Computed values

adsorbed CH3CH(CH3)NH on Co/Si-terminated CoSi2(110) / rev-vdW-DF2 / shortest bond from adsorbate N to surface Si: 1.93 Å / C-C bond length within the adsorbate: 1.52 Å / C-N bond length within the adsorbate: 1.50 Å